DFT results

Crystal, Symmetry, Case, Method, Remark, Result
C32H34N2O2S2, P-1, at 1.5 GPa, SCC-DFTB+LJ (tight binding), doubtful, hole mass (harmonic mean over directions) 9.120 m_e
LiTiNO, Pmmn, -, LDA, -, hole mass (harmonic mean over directions) 0.377 m_e
InB3N4, "Amm2, #38", (010) in-plane biaxial strain of +0.75%, TPSS, -, "hole mass (harmonic mean over directions) 0.458 m_e; energy relative to the unstrained cell 1.527 meV/atom; mean in-plane stress, positive in tension 3.560 GPa"
C20H16, "P-1, #2", P = 4.5 GPa, LDA, doubtful, hole mass (harmonic mean over directions) 2.166 m_e
YSc2In2N5, "R3m, #160", +1.5% strain applied along the [0001] axis, r2SCAN, -, "hole mass (harmonic mean over directions) 0.434 m_e; energy relative to the unstrained cell 2.738 meV/atom; uniaxial stress, positive in tension 4.934 GPa"
BeGa2Te4, "I-4, #82", (001) in-plane biaxial strain of +1%, GLLB-SC, -, hole mass (harmonic mean over directions) 0.270 m_e
beta-V2O5, "P2_1/m, #11", +1% strain applied along the [010] axis, r²SCAN+D3(BJ), -, "hole mass (harmonic mean over directions) 2.311 m_e; energy relative to the unstrained cell 0.810 meV/atom; uniaxial stress, positive in tension 2.392 GPa"
CdSiN2, "I-42d, #122", "+2.4% equibiaxial strain in (001), other strain components zero", HSE06, doubtful, hole mass (harmonic mean over directions) 1.015 m_e